DFT (PBEsol) run on L12 Co₃Ta (space group Pm3̄m) (remark: metallic, and in good metals electrons carry most of the heat) finished: electronic thermal conductivity by Wiedemann Franz at 300 K = 64.00 W/(m K), Debye mean of the sound speeds = 3.83 km/s, highest sound speed in any direction = 6.43 km/s, lowest sound speed in any direction = 2.93 km/s, acoustic impedance of a polycrystal = 78.5 MRayl, least lattice thermal conductivity at 300 K by Cahill's model = 1.19 W/(m K)
r2SCAN meta-GGA run on CaCu5-type Cu₅La (remark: metallic, and in good metals electrons carry most of the heat) finished: electronic thermal conductivity by Wiedemann Franz at 300 K = 31.00 W/(m K), Debye mean of the sound speeds = 2.19 km/s, highest sound speed in any direction = 4.41 km/s, lowest sound speed in any direction = 1.93 km/s, acoustic impedance of a polycrystal = 34.8 MRayl, least lattice thermal conductivity at 300 K by Cahill's model = 0.68 W/(m K)